Computed values

## tetragonal Sc₂Se [I4/mmm, tetragonal]
HISS results
lowest optical phonon at the zone centre (negative if imaginary): 124.5 cm⁻¹